Calculated properties

Within HSE06 hybrid DFT, a B substitutional complexed with an Al substitutional in elemental silicon (Si) (M_tot = 0 μ_B at q = 0, M_tot = 1 μ_B at q = -1) (remark: such energies were too low in their lab check) is found to have a vertical photoluminescence energy for electron capture at charge 0 of 0.95 eV, a vertical defect-to-conduction-band transition energy, initial charge -1 of 1.10 eV and a vertical photoionization energy for hole emission from charge state 0 of 0.19 eV.

interstitially incorporated H close to where an amorphous SiO₂ film meets a single layer of MoS₂ (0.4 Å from interface 2 on the monolayer MoS₂ side, q = +1: bonded to 1 O, q = -1: bonded to 1 S) was studied in r2SCAN+rVV10 (remark: one site in one model; includes a wider rearrangement of the stack; the same calculation in HSE06 missed its lab check), where its +1/-1 transition energy above the valence-band top of single-layer MoS₂ equals 1.62 eV.

Within BEEF-vdW on rescaled rev-vdW-DF2 geometries, one magnesium atom incorporated on the titanium sublattice of Ti₅Si₃ at 3.8 Å below the Si/Ti-terminated (0001) face (remark: the same calculation in rev-vdW-DF2 missed its lab check on pure metals) is found to have a Mg-for-Ti substitution energy vs. solid magnesium and titanium of 1.64 eV.

The band of the rock of CH3 bonded to Si (mixed with the antisymmetric Si-C stretch of CH3 bonded to Si; the 2nd highest in wavenumber of 3 such; 2 modes per cell) at the reacting site before the step O-SiMe3* + ZnEt2 → O-ZnEt* + SiMe3Et (earlier: SiMe3(NMe2) binds at O-H and loses NMe2 as HNMe2) on α-cristobalite SiO2(101) with 4.9 single silanols per nm² (1.6 nm² cell) was studied in r2SCAN+rVV10 (remark: such values missed their lab check in r2SCAN+rVV10), where its minimum harmonic wavenumber among the band's modes equals 758 cm-1 and its harmonic frequency ω of the band's highest-frequency mode equals 767 cm-1.

The bound Br–vacancy pair, with the vacancy on the Si site, in ruthenium monosilicide (RuSi) in Pm3̄m (Br coordinated by 8 Ru and 6 Si, vacancy formation energy included, Br from HBr releasing H₂, removed Si referenced to elemental Si) was studied in r2SCAN+rVV10 on rescaled r2SCAN geometries (remark: not checked against measurements), where its solution energy without ZPE correction equals 5.70 eV and its dissolution energy with r2SCAN zero-point correction equals 5.71 eV.

Within HSE06 ΔSCF on r2SCAN+rVV10 geometries, an O atom (bonded to C, and to Zn of the surface; accepting an H bond from O) of intact adsorbed CO on hydroxylated w-ZnO(0001) with a bridging OH coverage of 5.6 nm⁻² (surface coverage 0.92 nm⁻²) (remark: the slab has an unscreened polarization field; the slab's own field lowers the top's lines by roughly 0.2 eV against the substrate's; a bond of the surface opens) is found to have an O 1s BE (vs. E_vac of the adsorbate-free surface, one-point calibration to experiment) of 534.15 eV and a XPS chemical shift of O 1s from the substrate component of 1.03 eV.

Within r2SCAN meta-GGA, an O atom (bonded to 1 Ga and 2 Zn; 3.93 Å from the defect) at an O vacancy (charge +2; the missing O was bonded to 4 Zn; nearest metals Zn at 2.3 Å, Zn at 2.5 Å, Zn at 2.7 Å, Zn at 2.7 Å and Ga at 3.3 Å) in Ga-Zn-O in the amorphous phase (Ga:Zn at. ratio 1:1) (remark: such values missed their lab check; a learned potential made the glass) is found to have a ¹⁷O NMR quadrupolar coupling parameter C_Q of 5.08 MHz and a quadrupole asymmetry parameter η of 0.43.

Within GGA-PBEsol, beryllium and germanium co-doped zinc blende AlN, 12.5 at.% Be and 12.5 at.% Ge on the cation sublattice (zero external stress, random alloy modelled by one Al₃₆Be₆Ge₆N₄₈ SQS) (remark: not checked against measurements) is found to have a lattice parameter a of 4.339 Å.

Within DD-RSH-CAM, a substitutional Sr impurity at the As site in monoclinic arsenic(III) selenide in P2₁/c (4e Wyckoff site, 3 Se neighbours, mean distance 2.42 Å) (remark: a charge may not be stable; this method missed its lab check) is found to have a (+/-) charge transition level above the VBM of 1.00 eV and a (+/-) charge transition level below the CBM of 1.15 eV.

oxygen vacancy near the a-La₂O₃/a-SiO₂ interface (5.9 Å into the amorphous SiO2 from interface 1, total charge 0, reaction: Si-Si + H2 → Si-H + H-Si) was studied in RPBE (remark: one path at one site in one model; not checked against measurements), where its forward activation energy equals 2.05 eV, its Ea,rev equals 2.50 eV and its energy of the final state relative to the initial state equals -0.46 eV.

Within ωB97M-V/SMD//B3LYP-D4, H₃PO₄-mediated aqueous Si–O bond hydrolysis in the Si(OH)₃-OSi(NH₂)₃ cluster model of SiO_xN_y (extra explicit waters: 3, etchant: 1 M, mechanism: associative) (remark: this method missed its lab check) is found to have an electronic energy of the reactant complex relative to the isolated reactants of -94.1 kJ/mol, a ΔEel(separated reactants → TS1, Si–O formation + 2 H transfers) of -28.2 kJ/mol, an electronic energy of INT1 (adduct) relative to the isolated reactants of -48.6 kJ/mol, an electronic energy of the transition state involving 2 hydrogen transfers (TS2) referenced to the infinitely separated reactants of -15.4 kJ/mol, an electronic energy of the second reaction intermediate (adduct) measured from the reactants at infinite separation of -18.9 kJ/mol and an electronic energy of TS3 (Si-O bond cleavage) relative to the separated reactants of -10.3 kJ/mol.

The etch step (*Ge)GeF3 → *GeF + GeF2(g) (GeF2 leaving; once the site has reacted with 2 HF) on (111) surface of germanium with every outermost atom terminated by a single hydrogen atom (A_cell = 1.25 nm²) was studied in r2SCAN+rVV10 (remark: its k-points omit Γ, so the gap may be too wide; may include the relief of strain in an etched pit), where its vacuum-referenced energy of the slab's highest occupied state after reaction and desorption of any volatile product equals -4.88 eV and its vacuum-aligned lowest unoccupied level of the product slab, free of gaseous products equals -3.28 eV.

An O vacancy complexed with a substitutional S impurity at the O site in beta-gallia (O sites with 3 Ga ligands, mean bond length 1.91 Å, and 4 Ga ligands, mean bond length 2.01 Å, net spin moment 0 μB when the charge is +2 and 1 μB when it is +1, metastable geometry at charge +1) was studied in r2SCAN meta-GGA (remark: one charge is never the lowest (negative U); one charge would lose its carrier to a band; the host also self-traps holes; from an extrapolated curve; such barriers missed their lab check, and real ones can be far lower), where its ΔEb for hole capture, q = +1 (classical, from potential energy curves along the configuration coordinate) equals 0.94 eV and its Marcus-theory energy barrier to hole capture, initial charge +1 equals 2.19 eV.

Vanadium (V, which isn't a vacancy) on Al's site in rhombohedral LaAlO3 in R-3c (charge +2) was studied in r2SCAN meta-GGA (remark: such values missed their lab check), where its ΔEB(O 1s) relative to the perfect crystal (initial state, mean of 6 atoms 1.9 Å from the defect centre) equals 1.27 eV.

Within harmonic transition-state theory on r2SCAN+rVV10//rev-vdW-DF2, the reaction Ru(CH2CHCHCH2)(PhEt)* → Ru(cyclo[C(CHCH3)CHCHCHCHCH])(CH2CHCHCH2)* + H* on Ru(10-11) (PhEt: ethylbenzene) (remark: the same calculation in rev-vdW-DF2 missed its lab check on barriers; an adsorbate's ring lies on the surface, and has nearly left its metal) is found to have a 200 °C forward rate constant, log10(k/s⁻¹) of 7.6, a 300 °C forward rate constant, log10(k/s⁻¹) of 8.5 and a 400 °C forward rate constant, log10(k/s⁻¹) of 9.1.

The reaction Ge-O + HBr → Ge-Br + H-O of one molecule with one Ge-O bond in GeO₂ in the amorphous state (for one 1.75 Å Ge–O bond chosen for its low-energy transition state, attacked Ge coordinated by 4 O, leaving O by 2 Ge, Ge–O–Ge angle 127°) was studied in transition-state theory on r2SCAN+rVV10 (remark: not checked against measurements; a learned potential made the glass; the highest of 2 saddles; no tunnelling or back reaction), where its log10(A/s⁻¹) at 900 °C (ZPE term included in A) equals 11.9.